Relaxed structures from a DFT study of these cases:
- an O vacancy with added H near the interface of amorphous Al2O3 on SnO(001)
- an O vacancy near the interface of amorphous Al2O3 on SnO(001)

They can include metastable forms and reference structures, such as a clean host or a free molecule. Learned potentials proposed many of the starting structures, and made any amorphous part.

A periodic cell (Al50HO122Sn48, charge +2, net moment 1 μB), relaxed in r2SCAN+rVV10:
221
Lattice="10.7281 0 0 0 10.7281 0 0 0 28.4067" pbc="T T T"
Sn 7.044 1.988 1.615
Sn 4.494 4.638 1.606
Sn 9.926 4.786 1.594
Sn 7.126 7.398 1.591
Sn 9.662 10.171 1.623
Sn 1.702 2.077 1.667
Sn 1.78 7.495 1.812
Sn 4.242 10.014 1.829
O 8.507 3.404 2.603
O 5.889 5.961 2.742
O 3.195 6.067 2.717
O 8.573 6.094 2.738
O 5.608 0.596 2.787
O 0.256 0.804 2.795
O 3.145 3.369 2.841
O 5.671 8.641 2.763
O 8.364 8.775 2.807
O 0.312 8.862 2.776
O 2.92 0.692 2.898
O 8.281 0.742 2.891
O 5.825 3.275 2.869
O 0.453 3.486 2.884
O 0.533 6.174 2.869
O 2.995 8.719 3.103
Sn 9.717 2.126 3.93
Sn 7.221 4.682 3.874
Sn 9.769 7.46 3.94
Sn 4.398 2.011 3.994
Sn 1.837 4.746 3.977
Sn 4.498 7.283 3.982
Sn 7.013 10.053 3.961
Sn 1.562 10.163 4.042
Sn 7.077 1.922 6.437
Sn 9.927 4.714 6.449
Sn 1.713 1.993 6.476
Sn 4.565 4.583 6.453
Sn 7.192 7.317 6.491
Sn 1.83 7.373 6.479
Sn 4.351 9.927 6.488
Sn 9.708 10.057 6.489
O 8.529 3.326 7.444
O 3.257 5.961 7.539
O 5.657 0.526 7.587
O 2.971 0.587 7.598
O 0.282 0.706 7.631
O 3.161 3.273 7.587
O 5.947 5.89 7.628
O 8.625 6.014 7.641
O 5.761 8.589 7.621
O 0.384 8.744 7.567
O 8.327 0.656 7.688
O 5.844 3.203 7.702
O 0.467 3.385 7.701
O 0.584 6.067 7.675
O 8.437 8.697 7.71
O 3.083 8.628 7.78
Sn 4.408 1.882 8.75
Sn 9.74 2.026 8.734
Sn 7.261 4.579 8.731
Sn 1.897 4.675 8.732
Sn 4.519 7.243 8.773
Sn 9.879 7.376 8.777
Sn 1.671 10.03 8.783
Sn 7.034 10.001 8.805
Sn 4.492 4.541 11.051
Sn 1.863 1.854 11.244
H 8.525 2.715 11.249
Sn 10.245 4.66 11.203
Sn 9.639 10.016 11.331
Sn 7.173 7.022 11.385
Sn 2.013 7.354 11.353
Sn 4.314 9.809 11.612
O 8.779 3.179 12.069
Sn 6.415 1.612 12.202
O 3.302 3.224 12.178
O 2.806 0.344 12.342
O 6.079 5.292 12.311
O 3.408 5.887 12.329
O 0.172 0.604 12.437
O 0.48 8.644 12.369
O 0.629 3.274 12.514
O 8.772 5.833 12.457
O 0.778 5.957 12.471
O 8.569 8.538 12.567
O 8.187 0.507 12.722
O 5.968 8.03 12.815
O 3.168 8.469 12.911
O 5.558 10.677 13.059
Sn 10.017 7.247 13.384
Sn 2.154 4.402 13.458
Sn 9.794 1.884 13.6
Sn 7.378 4.349 13.571
Sn 1.634 10.019 13.709
Sn 4.464 7.019 13.853
Sn 7.149 9.554 13.911
O 10.649 4.703 15.463
Al 10.597 6.699 15.886
O 1.744 6.313 16.141
Sn 4.657 2.796 16.264
O 3.301 8.857 16.337
Al 1.475 4.578 16.381
O 0.037 8.263 16.642
Al 9.586 4.434 16.833
O 8.989 6.09 16.792
O 2.721 3.498 17.049
Al 2.61 7.498 17.105
O 3.644 1.031 17.241
O 8.588 3.032 17.169
O 8.883 0.058 17.347
O 0.568 1.647 17.253
Al 3.904 10.011 17.445
Al 9.82 9.268 17.614
Al 9.653 1.617 17.67
Al 2.175 1.934 17.753
O 5.787 3.654 17.832
O 0.313 4.679 17.906
O 8.227 8.52 18.007
O 5.618 9.457 17.965
Al 8.289 6.789 18.237
O 4.047 6.957 18.24
Al 7.325 10.193 18.172
Al 7.361 2.788 18.541
O 6.589 6.48 18.595
O 1.656 7.153 18.634
O 6.636 1.151 18.665
Al 5.486 7.872 18.792
O 2.817 9.685 18.868
Al 5.861 4.914 19.086
Al 0.433 5.891 19.246
O 10.603 9.445 19.235
O 9.116 1.973 19.319
O 9.367 6.146 19.498
O 2.248 1.837 19.563
Al 3.162 6.203 19.616
O 7.214 4.053 19.809
Al 1.467 8.577 19.831
O 1.875 4.983 20.043
O 7.712 10.111 19.974
Al 2.865 0.209 20.1
O 4.554 5.214 20.248
Al 6.369 0.724 20.442
Al 9.446 9.794 20.531
O 5.646 8.31 20.554
O 4.492 0.546 20.658
Al 2.044 3.284 20.672
O 0.463 7.228 20.727
Al 9.817 2.119 20.879
O 2.964 7.422 20.907
O 1.799 9.893 21.107
O 6.206 2.28 21.327
Al 9.317 6.552 21.306
O 0.511 2.994 21.395
O 8.822 8.332 21.353
O 9.955 0.445 21.548
Al 7.11 8.948 21.5
O 3.54 3.17 21.624
Al 7.213 3.849 21.635
Al 4.422 7.915 21.836
Al 4.597 1.808 21.944
O 8.787 3.119 21.873
O 7.752 5.744 21.851
Al 4.251 4.823 22.139
Al 1.359 6.381 22.051
O 6.735 10.626 22.06
O 10.492 5.502 22.281
O 4.886 6.447 22.618
O 2.542 5.233 22.792
Al 2.02 9.38 22.778
Al 10.057 3.844 22.942
O 5.9 4.284 22.94
O 3.792 9.187 22.9
O 6.723 8.184 23.027
Al 6.612 6.295 23.106
O 1.41 7.762 23.205
Al 10.427 0.582 23.325
O 4.304 1.069 23.495
Al 7.285 0.58 23.569
O 1.233 10.575 23.737
O 10.495 2.26 23.808
O 7.167 2.248 24.04
O 8.897 10.679 23.967
O 9.005 4.343 24.299
Al 4.583 9.917 24.334
O 3.897 3.618 24.565
Al 2.555 4.769 24.56
Al 5.744 3.304 24.654
O 7.049 6.578 24.789
O 6.332 10.343 24.754
Al 1.349 7.385 24.936
Al 6.826 8.389 24.859
Al 3.639 1.764 25.06
O 0.953 4.25 25.073
O 5.032 8.342 25.189
O 2.797 6.372 25.345
Al 8.267 2.93 25.399
O 10.564 6.666 25.407
Al 0.389 2.471 25.515
O 2.004 1.796 25.648
O 3.504 10.576 25.573
Al 9.975 4.976 25.664
O 5.201 1.982 25.845
O 1.338 8.879 25.755
Al 9.034 10.555 25.788
Al 1.585 10.695 25.806
O 10.603 0.571 25.923
O 6.872 3.979 25.854
O 8.389 8.825 25.899
O 7.941 1.145 26.28
Al 6.962 5.662 26.311
Al 4.214 7.159 26.258
Al 6.24 0.692 26.384
O 9.759 3.263 26.381
Al 9.484 7.51 26.615
O 8.668 5.926 26.797
O 5.44 6.17 26.928
O 3.32 8.198 27.37
Al 3.795 9.948 27.397
O 5.465 10.4 27.492
Al 1.497 8.647 27.588
O 2.034 10.372 27.636
O 10.563 8.129 27.808

A periodic cell (Al50HO122Sn48, charge +2, net moment 1 μB), relaxed in r2SCAN+rVV10:
221
Lattice="10.7281 0 0 0 10.7281 0 0 0 28.4067" pbc="T T T"
Sn 7.051 2.018 1.63
Sn 4.508 4.659 1.624
Sn 9.941 4.758 1.609
Sn 7.148 7.428 1.606
Sn 9.677 10.144 1.645
Sn 1.706 2.041 1.687
Sn 1.798 7.459 1.828
Sn 4.251 10.033 1.842
O 8.516 3.409 2.65
O 8.594 6.099 2.724
O 5.61 0.643 2.789
O 0.264 0.751 2.828
O 3.152 3.357 2.828
O 5.909 6.009 2.753
O 3.217 6.055 2.768
O 5.692 8.691 2.783
O 0.33 8.809 2.792
O 2.927 0.68 2.939
O 8.287 0.747 2.88
O 5.835 3.322 2.89
O 0.459 3.433 2.905
O 0.555 6.119 2.879
O 8.382 8.777 2.858
O 3.014 8.706 3.101
Sn 7.235 4.714 3.89
Sn 4.407 2.03 4.007
Sn 9.725 2.099 3.954
Sn 1.849 4.71 3.994
Sn 4.52 7.306 4
Sn 9.789 7.431 3.957
Sn 7.022 10.082 3.976
Sn 1.578 10.125 4.065
Sn 1.712 1.935 6.495
Sn 7.095 1.997 6.459
Sn 4.574 4.626 6.46
Sn 9.948 4.66 6.483
Sn 1.858 7.307 6.499
Sn 7.227 7.38 6.489
Sn 4.379 9.97 6.5
Sn 9.745 10.012 6.5
O 3.161 3.257 7.539
O 5.676 0.631 7.59
O 8.357 0.665 7.629
O 8.531 3.343 7.559
O 3.284 5.943 7.62
O 5.966 5.994 7.61
O 8.641 6.028 7.605
O 0.424 8.65 7.571
O 5.795 8.682 7.628
O 0.308 0.604 7.668
O 2.991 0.575 7.659
O 0.473 3.283 7.724
O 5.847 3.315 7.725
O 0.612 5.961 7.686
O 3.123 8.607 7.747
O 8.476 8.709 7.757
Sn 4.406 1.942 8.748
Sn 9.758 1.968 8.774
Sn 1.922 4.604 8.777
Sn 7.263 4.675 8.751
Sn 4.557 7.276 8.787
Sn 9.912 7.324 8.792
Sn 1.703 9.965 8.797
Sn 7.066 10.063 8.785
Sn 1.821 1.774 11.292
Sn 7.093 1.945 11.267
Sn 4.639 4.383 11.289
Sn 10.077 4.461 11.253
Sn 2.045 7.14 11.278
Sn 7.238 7.429 11.283
Sn 9.742 9.934 11.274
Sn 4.346 9.918 11.365
O 3.183 3.151 12.215
O 8.583 3.194 12.322
O 0.505 8.488 12.255
O 2.882 0.331 12.409
O 8.234 0.506 12.391
O 8.792 5.869 12.363
O 6.119 6.086 12.437
O 0.209 0.476 12.458
O 5.601 0.73 12.549
O 0.779 5.798 12.458
O 3.441 5.771 12.467
O 5.885 8.763 12.478
O 0.528 3.127 12.572
O 3.216 8.427 12.585
O 8.579 8.571 12.678
H 4.876 1.271 12.908
Sn 10.051 7.184 13.354
Sn 2.086 4.363 13.49
Sn 7.337 4.638 13.467
Sn 9.787 1.853 13.604
Sn 1.693 9.851 13.623
Sn 4.64 7.187 13.656
Sn 7.123 9.988 13.701
O 10.615 4.673 15.469
Al 10.579 6.67 15.883
O 1.726 6.284 16.142
Sn 4.636 2.765 16.294
Al 1.46 4.542 16.366
O 3.264 8.849 16.367
O 0 8.236 16.639
Al 9.565 4.413 16.848
O 8.967 6.068 16.798
O 2.708 3.478 17.072
Al 2.591 7.47 17.107
O 8.565 3.012 17.178
O 3.623 1.009 17.271
O 0.551 1.624 17.267
O 8.86 0.033 17.359
Al 3.88 9.989 17.474
Al 9.801 9.244 17.623
Al 9.632 1.595 17.67
Al 2.153 1.916 17.776
O 5.764 3.631 17.849
O 0.297 4.656 17.909
O 8.203 8.498 18.012
O 5.601 9.437 17.979
Al 8.27 6.767 18.244
O 4.031 6.929 18.246
Al 7.306 10.173 18.191
Al 7.345 2.766 18.555
O 6.572 6.458 18.608
O 1.639 7.131 18.64
O 6.616 1.13 18.681
Al 5.468 7.849 18.801
O 2.801 9.662 18.898
Al 5.842 4.893 19.1
Al 0.417 5.868 19.249
O 10.586 9.419 19.242
O 9.099 1.953 19.324
O 9.351 6.124 19.504
O 2.224 1.815 19.585
Al 3.144 6.181 19.623
O 7.196 4.031 19.822
Al 1.455 8.553 19.844
O 7.697 10.09 19.988
Al 2.842 0.19 20.124
O 1.856 4.962 20.055
O 4.535 5.194 20.261
Al 6.348 0.704 20.457
Al 9.433 9.771 20.541
O 5.631 8.289 20.565
O 4.471 0.528 20.675
Al 2.025 3.265 20.689
O 0.447 7.204 20.736
Al 9.799 2.099 20.885
O 2.948 7.403 20.912
O 1.773 9.872 21.126
O 6.188 2.26 21.343
Al 9.302 6.53 21.313
O 0.49 2.975 21.41
O 8.808 8.31 21.362
Al 7.096 8.927 21.51
O 9.939 0.425 21.557
O 3.522 3.152 21.639
Al 7.196 3.829 21.647
Al 4.404 7.895 21.843
O 8.768 3.095 21.884
O 7.736 5.722 21.861
Al 4.579 1.79 21.959
Al 1.339 6.357 22.062
O 6.717 10.605 22.072
Al 4.234 4.806 22.15
O 10.474 5.48 22.292
O 4.87 6.429 22.628
O 2.525 5.214 22.805
Al 2.002 9.356 22.793
O 3.775 9.165 22.912
Al 10.04 3.82 22.951
O 5.883 4.265 22.953
O 6.712 8.163 23.038
Al 6.597 6.275 23.116
O 1.394 7.738 23.217
Al 10.413 0.561 23.333
O 4.288 1.048 23.509
Al 7.272 0.56 23.579
O 10.48 2.239 23.822
O 1.216 10.553 23.753
O 8.884 10.659 23.977
O 7.152 2.227 24.053
O 8.992 4.322 24.311
Al 4.57 9.896 24.344
O 3.882 3.598 24.579
Al 2.541 4.749 24.573
Al 5.73 3.284 24.666
O 7.038 6.557 24.8
O 6.32 10.323 24.765
Al 1.337 7.362 24.948
Al 6.815 8.368 24.87
Al 3.625 1.744 25.074
O 0.941 4.229 25.088
O 5.021 8.322 25.2
Al 8.254 2.91 25.41
O 2.786 6.351 25.359
O 10.551 6.644 25.418
Al 0.375 2.449 25.529
O 3.493 10.555 25.587
O 1.991 1.775 25.662
Al 9.963 4.955 25.676
O 1.33 8.856 25.766
Al 9.021 10.535 25.799
Al 1.572 10.673 25.819
O 10.59 0.549 25.94
O 5.188 1.962 25.858
O 6.859 3.959 25.866
O 8.38 8.804 25.912
O 7.929 1.124 26.291
Al 6.952 5.642 26.322
Al 4.205 7.14 26.271
Al 6.228 0.672 26.392
O 9.745 3.242 26.394
Al 9.475 7.488 26.63
O 8.656 5.905 26.811
O 5.433 6.154 26.942
O 3.314 8.18 27.385
Al 3.786 9.932 27.409
O 5.457 10.381 27.503
Al 1.491 8.623 27.598
O 2.023 10.348 27.649
O 10.561 8.097 27.823

A periodic cell (Al50HO122Sn48, charge +2, net moment 1 μB), relaxed in r2SCAN+rVV10:
221
Lattice="10.7281 0 0 0 10.7281 0 0 0 28.4067" pbc="T T T"
Sn 7.019 1.949 1.62
Sn 4.455 4.561 1.603
Sn 9.886 4.74 1.597
Sn 7.136 7.362 1.591
Sn 9.68 10.135 1.629
Sn 1.672 1.999 1.674
Sn 1.788 7.414 1.804
Sn 4.261 9.941 1.834
O 8.456 3.379 2.618
O 5.87 5.906 2.693
O 3.177 5.971 2.744
O 5.61 0.54 2.795
O 3.093 3.278 2.845
O 8.553 6.067 2.759
O 5.705 8.588 2.785
O 0.345 8.803 2.757
O 8.396 8.751 2.805
O 2.918 0.6 2.885
O 0.254 0.741 2.851
O 8.277 0.718 2.884
O 5.773 3.223 2.874
O 0.399 3.425 2.87
O 0.517 6.111 2.86
O 3.029 8.623 3.092
Sn 9.689 2.085 3.943
Sn 7.178 4.646 3.871
Sn 9.782 7.419 3.938
Sn 4.37 1.937 3.996
Sn 1.799 4.667 3.977
Sn 4.505 7.207 3.977
Sn 7.032 10.014 3.965
Sn 1.58 10.079 4.045
Sn 4.491 4.49 6.431
Sn 1.668 1.885 6.464
Sn 7.056 1.892 6.452
Sn 9.879 4.663 6.455
Sn 1.847 7.252 6.471
Sn 7.214 7.289 6.45
Sn 4.407 9.835 6.482
Sn 9.764 10.023 6.471
O 8.445 3.319 7.493
O 5.915 5.837 7.508
O 0.448 8.658 7.522
O 2.995 0.467 7.56
O 5.679 0.47 7.617
O 8.357 0.631 7.647
O 3.08 3.146 7.576
O 0.401 3.303 7.647
O 3.221 5.826 7.587
O 5.832 8.527 7.633
O 0.313 0.615 7.689
O 5.758 3.158 7.715
O 0.552 5.98 7.673
O 8.582 5.999 7.66
O 3.154 8.496 7.741
O 8.51 8.677 7.664
Sn 4.351 1.798 8.723
Sn 7.175 4.587 8.687
Sn 9.727 1.98 8.759
Sn 1.851 4.559 8.755
Sn 4.55 7.131 8.772
Sn 9.899 7.335 8.762
Sn 1.727 9.901 8.757
Sn 7.101 9.946 8.771
Sn 6.882 1.54 11.242
Sn 1.876 1.566 11.18
H 7.559 4.008 11.185
Sn 10.087 4.642 11.192
Sn 4.514 4.171 11.305
Sn 2.148 7.146 11.326
Sn 9.868 10.056 11.296
Sn 7.206 7.245 11.366
Sn 4.518 9.672 11.442
O 8.053 3.567 11.913
O 2.991 0.146 12.216
O 2.884 3.074 12.198
O 0.621 8.598 12.285
O 0.756 5.9 12.442
O 5.879 0.188 12.477
O 8.475 0.756 12.472
O 3.396 5.648 12.469
O 6.087 5.69 12.485
O 8.777 6.026 12.506
O 0.418 0.56 12.579
O 0.113 3.323 12.613
O 8.68 8.728 12.563
O 3.314 8.29 12.763
O 5.991 8.307 12.758
Sn 10.115 7.356 13.373
Sn 1.901 4.334 13.476
Sn 7.489 4.703 13.63
Sn 9.893 1.788 13.702
Sn 1.894 9.851 13.66
Sn 7.192 9.89 13.73
Sn 4.649 6.903 13.77
O 10.597 4.773 15.485
Al 10.593 6.732 15.898
O 1.743 6.33 16.144
Sn 4.645 2.831 16.287
Al 1.454 4.593 16.369
O 3.312 8.874 16.374
O 0.017 8.294 16.655
O 8.959 6.14 16.809
Al 9.557 4.485 16.867
O 2.712 3.533 17.067
Al 2.628 7.5 17.112
O 8.574 3.071 17.191
O 3.634 1.06 17.264
O 0.562 1.685 17.266
O 8.875 0.092 17.37
Al 3.897 10.04 17.474
Al 9.812 9.303 17.634
Al 9.645 1.655 17.682
Al 2.167 1.969 17.773
O 5.776 3.687 17.854
O 0.3 4.711 17.915
O 8.216 8.559 18.029
O 5.614 9.49 17.992
Al 7.319 10.229 18.2
Al 8.279 6.83 18.263
O 4.052 6.966 18.26
Al 7.35 2.82 18.563
O 6.585 6.513 18.627
O 1.659 7.175 18.642
O 6.628 1.182 18.691
Al 5.479 7.902 18.813
O 2.812 9.713 18.895
Al 5.852 4.947 19.108
O 9.113 2.007 19.334
Al 0.429 5.92 19.257
O 10.599 9.471 19.252
O 9.361 6.173 19.512
O 2.237 1.865 19.584
Al 3.156 6.223 19.633
O 7.203 4.08 19.831
Al 1.468 8.602 19.844
O 7.708 10.144 19.999
Al 2.855 0.239 20.124
O 1.866 5.007 20.059
O 4.545 5.237 20.273
Al 6.36 0.752 20.467
Al 9.444 9.819 20.549
O 5.64 8.339 20.576
O 4.483 0.575 20.68
Al 2.037 3.311 20.695
O 0.461 7.251 20.736
Al 9.811 2.145 20.896
O 2.96 7.447 20.92
O 1.79 9.918 21.127
Al 9.311 6.575 21.322
O 6.199 2.307 21.352
O 0.504 3.02 21.42
O 8.817 8.355 21.367
Al 7.106 8.974 21.52
O 9.95 0.47 21.565
O 3.532 3.195 21.646
Al 7.207 3.875 21.656
O 8.78 3.143 21.891
O 7.747 5.768 21.87
Al 4.414 7.939 21.853
Al 4.59 1.833 21.968
Al 1.352 6.404 22.063
O 6.724 10.65 22.083
Al 4.246 4.849 22.158
O 10.486 5.527 22.297
O 4.88 6.473 22.637
O 2.535 5.257 22.806
Al 2.014 9.403 22.796
O 3.786 9.209 22.919
Al 10.053 3.866 22.959
O 5.895 4.311 22.962
O 6.725 8.207 23.048
Al 6.607 6.319 23.125
O 1.403 7.785 23.218
Al 10.422 0.604 23.341
O 4.298 1.09 23.517
Al 7.28 0.602 23.59
O 10.487 2.281 23.829
O 1.227 10.598 23.757
O 8.893 10.7 23.985
O 7.161 2.27 24.059
O 9.001 4.365 24.316
Al 4.579 9.939 24.352
O 3.891 3.639 24.583
Al 2.549 4.788 24.573
Al 5.739 3.326 24.674
O 7.045 6.6 24.809
O 6.328 10.365 24.776
Al 1.345 7.404 24.946
Al 6.824 8.412 24.879
Al 3.634 1.785 25.082
O 0.948 4.269 25.087
O 5.03 8.363 25.206
Al 8.264 2.952 25.415
O 2.792 6.391 25.354
O 10.561 6.685 25.421
Al 0.384 2.49 25.535
O 3.5 10.594 25.593
O 2 1.816 25.672
Al 9.971 4.997 25.68
O 1.332 8.898 25.767
Al 9.03 10.577 25.807
Al 1.581 10.713 25.826
O 10.6 0.591 25.946
O 5.197 2.005 25.865
O 6.869 3.999 25.873
O 8.388 8.846 25.92
O 7.938 1.167 26.297
Al 6.96 5.683 26.33
Al 4.212 7.172 26.267
Al 6.236 0.716 26.404
O 9.755 3.284 26.399
Al 9.483 7.529 26.632
O 8.666 5.945 26.812
O 5.435 6.185 26.945
O 3.316 8.209 27.376
Al 3.796 9.957 27.412
O 5.462 10.42 27.508
Al 1.499 8.654 27.594
O 2.034 10.378 27.657
O 10.567 8.136 27.827

A periodic cell (Al50O122Sn48, charge +2), relaxed in r2SCAN+rVV10:
220
Lattice="10.7281 0 0 0 10.7281 0 0 0 28.4067" pbc="T T T"
Sn 7.053 1.953 1.631
Sn 4.479 4.599 1.618
Sn 9.907 4.75 1.607
Sn 7.136 7.363 1.604
Sn 9.694 10.144 1.638
Sn 1.71 2.049 1.68
Sn 1.787 7.468 1.819
Sn 4.276 9.976 1.838
O 8.494 3.371 2.637
O 5.876 5.922 2.738
O 3.184 6.032 2.73
O 5.64 0.555 2.806
O 0.288 0.775 2.824
O 8.559 6.058 2.762
O 5.703 8.604 2.79
O 8.396 8.74 2.809
O 0.342 8.836 2.805
O 2.951 0.659 2.892
O 8.311 0.708 2.895
O 5.811 3.236 2.875
O 3.131 3.338 2.871
O 0.437 3.458 2.892
O 0.521 6.146 2.858
O 3.025 8.682 3.107
Sn 9.727 2.092 3.95
Sn 7.203 4.649 3.888
Sn 4.403 1.972 4.007
Sn 1.822 4.719 3.987
Sn 4.504 7.244 3.991
Sn 9.781 7.425 3.95
Sn 7.048 10.018 3.973
Sn 1.6 10.134 4.054
Sn 7.094 1.896 6.445
Sn 1.722 1.964 6.481
Sn 4.521 4.545 6.466
Sn 9.892 4.657 6.461
Sn 1.849 7.329 6.484
Sn 7.211 7.27 6.49
Sn 4.426 9.891 6.482
Sn 9.788 10.007 6.493
O 3.038 0.555 7.546
O 8.496 3.276 7.508
O 5.73 0.487 7.609
O 8.395 0.604 7.641
O 0.35 0.661 7.649
O 3.119 3.243 7.636
O 3.223 5.922 7.574
O 5.913 5.86 7.597
O 0.554 6.015 7.64
O 0.452 8.695 7.617
O 5.804 3.17 7.696
O 0.429 3.341 7.711
O 8.596 5.969 7.651
O 5.836 8.555 7.664
O 8.505 8.65 7.699
O 3.158 8.59 7.752
Sn 4.411 1.84 8.748
Sn 7.216 4.552 8.748
Sn 9.761 1.967 8.754
Sn 1.847 4.641 8.761
Sn 4.537 7.202 8.778
Sn 9.9 7.313 8.784
Sn 1.761 9.999 8.778
Sn 7.118 9.96 8.772
Sn 1.89 1.815 11.229
Sn 4.489 4.518 11.157
Sn 9.939 4.46 11.284
Sn 2.058 7.348 11.308
Sn 9.941 9.971 11.251
Sn 7.119 1.56 11.378
Sn 7.211 7.042 11.357
Sn 4.465 9.874 11.432
O 3.147 3.273 12.214
O 3.008 0.376 12.255
O 3.38 5.918 12.34
O 0.412 0.623 12.422
O 6.047 5.316 12.425
O 0.707 5.944 12.356
O 8.675 8.499 12.422
O 0.611 8.658 12.413
O 5.943 0.177 12.518
O 8.539 0.438 12.451
O 8.384 3.12 12.476
O 0.418 3.27 12.557
O 8.714 5.841 12.573
O 6.019 8.133 12.707
O 3.297 8.525 12.792
Sn 1.99 4.466 13.435
Sn 10.083 7.266 13.357
Sn 9.853 1.831 13.628
Sn 7.46 4.546 13.729
Sn 7.257 9.718 13.664
Sn 1.866 10.06 13.674
Sn 4.538 7.074 13.781
O 10.595 4.723 15.467
Al 10.572 6.729 15.892
O 1.711 6.327 16.15
Sn 4.634 2.807 16.276
Al 1.437 4.589 16.369
O 3.288 8.865 16.359
O 0.008 8.297 16.634
Al 9.548 4.461 16.849
O 8.967 6.124 16.804
O 2.69 3.509 17.033
Al 2.594 7.503 17.113
O 8.557 3.055 17.184
O 3.623 1.046 17.258
O 0.543 1.655 17.279
O 8.849 0.077 17.362
Al 3.88 10.025 17.463
Al 9.796 9.293 17.62
Al 9.624 1.637 17.672
Al 2.151 1.95 17.761
O 5.752 3.666 17.849
O 0.286 4.694 17.908
O 8.203 8.541 18.02
O 5.597 9.472 17.978
Al 7.3 10.211 18.192
Al 8.265 6.811 18.253
O 4.027 6.961 18.251
Al 7.334 2.802 18.557
O 6.567 6.495 18.609
O 1.633 7.167 18.641
O 6.607 1.166 18.683
Al 5.462 7.886 18.803
O 2.795 9.699 18.885
Al 5.834 4.93 19.098
O 10.58 9.457 19.243
O 9.087 1.99 19.326
Al 0.411 5.903 19.251
O 9.345 6.158 19.507
O 2.229 1.855 19.573
Al 3.138 6.214 19.627
O 7.186 4.067 19.822
Al 1.447 8.591 19.841
O 1.851 4.994 20.048
O 7.689 10.127 19.991
Al 2.84 0.226 20.113
O 4.529 5.228 20.263
Al 6.343 0.739 20.459
Al 9.425 9.806 20.539
O 5.625 8.324 20.566
O 4.466 0.56 20.674
Al 2.021 3.297 20.683
O 0.441 7.239 20.735
Al 9.792 2.133 20.884
O 2.942 7.438 20.914
O 1.774 9.909 21.119
O 6.182 2.295 21.344
Al 9.295 6.564 21.316
O 0.487 3.006 21.405
O 8.801 8.344 21.361
Al 7.089 8.962 21.512
O 9.933 0.458 21.555
O 3.516 3.184 21.639
Al 7.19 3.864 21.648
Al 4.398 7.928 21.844
O 8.764 3.131 21.883
O 7.731 5.756 21.863
Al 4.573 1.822 21.959
Al 1.333 6.394 22.063
O 6.709 10.638 22.075
Al 4.229 4.838 22.15
O 10.47 5.513 22.292
O 4.864 6.462 22.63
O 2.519 5.248 22.801
Al 1.999 9.393 22.789
O 3.771 9.198 22.912
Al 10.036 3.853 22.951
O 5.879 4.3 22.954
O 6.708 8.196 23.039
Al 6.591 6.308 23.117
O 1.389 7.776 23.215
Al 10.408 0.594 23.331
O 4.282 1.08 23.51
Al 7.266 0.593 23.581
O 1.211 10.587 23.75
O 10.475 2.271 23.82
O 8.879 10.692 23.977
O 7.146 2.26 24.052
O 8.986 4.354 24.309
Al 4.565 9.929 24.344
O 3.876 3.63 24.577
Al 2.534 4.78 24.569
Al 5.725 3.317 24.666
O 7.031 6.589 24.801
O 6.315 10.355 24.767
Al 1.332 7.397 24.945
Al 6.81 8.401 24.871
Al 3.619 1.776 25.074
O 0.935 4.26 25.084
O 5.016 8.354 25.2
Al 8.249 2.942 25.409
O 2.779 6.383 25.352
O 10.546 6.676 25.413
Al 0.37 2.48 25.528
O 3.486 10.585 25.586
O 1.986 1.806 25.664
Al 9.957 4.987 25.673
O 1.319 8.89 25.767
Al 9.017 10.567 25.799
Al 1.568 10.705 25.822
O 10.586 0.581 25.942
O 5.182 1.995 25.857
O 6.854 3.99 25.866
O 8.375 8.836 25.913
O 7.924 1.157 26.289
Al 6.947 5.673 26.323
Al 4.199 7.166 26.264
Al 6.223 0.706 26.393
O 9.741 3.274 26.392
Al 9.47 7.518 26.626
O 8.653 5.935 26.806
O 5.423 6.177 26.938
O 3.305 8.203 27.376
Al 3.783 9.952 27.405
O 5.45 10.413 27.501
Al 1.486 8.65 27.598
O 2.023 10.375 27.655
O 10.556 8.122 27.822
